r²SCAN+rVV10 predicts that the reaction Hf-O + CH3OH → Hf-OCH3 + H-O of one molecule with one Hf-O bond in a-HfSiO4 (saddle-point configuration, typical Hf–O bond 2.11 Å, attacked Hf with 6 O, leaving O bonded to 1 Si and 2 Hf, angles to the bond 92° and 135°) (remark: a learned potential made the glass; other bonds change too; the attacked bond doesn't fully break) has a magnitude of the imaginary frequency with all other glass atoms fixed of 491 cm⁻¹, a d(Hf–O) between the attacked and leaving atoms of 2.45 Å, a Hf(attacked)–O(molecule) distance of 2.23 Å, a d(O_molecule–H_transferred) of 1.72 Å and a r(leaving O···transferred H) of 0.98 Å.
r²SCAN+rVV10 predicts that the reaction Si-H + H2S → Si-SH + H2 of one molecule with one Si-H bond in amorphous Si:H at 10 at.% H concentration (cell composition H12Si108) (at one 1.49 Å bond picked as typical, with the attacked Si bonded to 2 H and 2 Si, and the leaving H to 1 Si, at the transition state) (remark: a learned potential made the glass) has a magnitude of the imaginary frequency with all other glass atoms fixed of 1046 cm⁻¹, a d(Si–H) between the attacked and leaving atoms of 1.67 Å, a Si(attacked)–S(molecule) distance of 2.52 Å, a d(S_molecule–H_transferred) of 1.63 Å and a H(leaving)–H(transferred) distance of 1.01 Å.
r²SCAN+rVV10 gives the reaction Si-H + H2S → Si-SH + H2 of one molecule with one Si-H bond in hydrogenated amorphous silicon-carbon alloy (a-SiC:H) with 42 at.% H (model composition Si40C44H60) (at one 1.49 Å bond picked for a low transition state, with the attacked Si bonded to 1 H and 3 C, and the leaving H to 1 Si, at the transition state) (remark: the glass is a bond-switching model) a magnitude of the imaginary frequency with all other glass atoms fixed of 622 cm⁻¹, a d(Si–H) between the attacked and leaving atoms of 1.78 Å, a Si(attacked)–S(molecule) distance of 2.77 Å, a d(S_molecule–H_transferred) of 1.89 Å and a H(leaving)–H(transferred) distance of 0.87 Å.
r²SCAN+rVV10 gives the reaction Nb-O + CH3OH → Nb-OCH3 + H-O of one molecule with one Nb-O bond in amorphous Nb2O5 (at one 2.15 Å bond picked as typical, with the attacked Nb bonded to 6 O, and the leaving O to 3 Nb at angles of 118° and 131° to the bond, at the transition state) (remark: a learned potential made the glass; other bonds change too; the attacked bond doesn't fully break) a magnitude of the imaginary frequency with all other glass atoms fixed of 227 cm⁻¹, a d(Nb–O) between the attacked and leaving atoms of 2.42 Å, a Nb(attacked)–O(molecule) distance of 1.99 Å, a d(O_molecule–H_transferred) of 1.64 Å and a r(leaving O···transferred H) of 0.99 Å.